Simulation summary

We ran HSE06-D3(BJ)//r2SCAN+rVV10 on the reaction MoF6 → MoF5* + F* (with one of the surface's O pulled off it and onto the Mo in the product's settled form) on a-Ta₂O₅ (4.7 OH/nm²) (1.27 nm² cell) (remark: not checked against measurements; one patch of a glass that a learned potential made; the slab has a lower form) and found that its reaction energy to the adsorbed products relative to the separated reactants (annealed surface) is -2.11 eV. When the reaction OH* + BuNH2 → C4H10N* + H2O (BuNH2 = butylamine) on a-HfO₂ (6.7 OH/nm²) (1.19 nm² cell) is calculated with HSE06-D3(BJ)//r2SCAN+rVV10 (remark: not checked against measurements; one patch of a glass that a learned potential made), the energy change of reaction from isolated reactants to adsorbed products is -0.46 eV, the ΔE, separated reactants → separated products is 0.40 eV and the by-product desorption energy is 0.86 eV. We ran r2SCAN+rVV10//rev-vdW-DF2 on the reaction Ti(CH₃)Br₃* → TiBr₃* + CH₃* on Al-terminated γ-TiAl(110) (remark: this method puts whole depositions too far uphill; the energy of spin polarization is rev-vdW-DF2's; the slab's lower magnetic state isn't used) and found that its reaction energy with each species adsorbed separately is 0.45 eV. We ran r2SCAN+rVV10 on the reaction Mo(MeCp)(CO)2(NO) → Mo(CO)2(NO)* + MeCp* (opening one of the surface's Si-Si bonds; Mo(MeCp)(CO)2(NO) = dicarbonyl(methylcyclopentadienyl)(nitrosyl)molybdenum) on Si(100) (2×1) reconstructed surface with every dimer atom capped by one H (1.18 nm² cell) (remark: not checked against measurements) and found that its energy change of reaction from isolated reactants to adsorbed products is 1.81 eV. When the reaction Si3H8* → SiH3SiH2SiH2* + H* on Si-terminated C54-TiSi2(111) precovered with 10.3 Cl per nm² (1.36 nm² cell) is calculated with r2SCAN+rVV10//rev-vdW-DF2 (remark: not checked against measurements; the surface itself rearranges; the layer rearranges into a lower form than its reference; an adsorbed state may be short-lived; it may split as it lands; the layer has a lower arrangement that the search missed; may include a further rebuilding of the surface), the reaction energy with each species adsorbed separately is 0.05 eV. When the reaction NH3 → NH2* + H* on bare Ru(0001) (1.01 nm² cell) is calculated with rev-vdW-DF2//r2SCAN+rVV10 (remark: not checked against measurements), the energy change of reaction from isolated reactants to adsorbed products is -1.33 eV. We ran rev-vdW-DF2 on the reaction Pt(MeCp)(CH3)3* → Pt(CH3)3* + (MeCp)* on Si-terminated PtSi(011) (axes b < a < c) (remark: this method puts whole depositions too far uphill) and found that its reaction energy with each species adsorbed separately is -1.91 eV. When the etch step *AlCl2 + *Cl → AlCl3(g) (the Al is an adatom, and takes Cl from the terrace) on RuAl(110) with 6.0 Cl per nm² on its terrace (1.00 nm² cell) is calculated with RPBE//r2SCAN+rVV10 (remark: not checked against measurements; its electronic state is in doubt; r2SCAN+rVV10's magnetism here may be an artefact), the ΔE_rxn (to separated products) is 0.65 eV, the surface reaction energy before product desorption is -0.01 eV, the E_des of the gaseous product is 0.66 eV, the ΔE_rxn with the product adsorbed in its lowest-energy form found is 0.08 eV and the desorption energy of the gaseous product from its lowest adsorbed form found is 0.57 eV.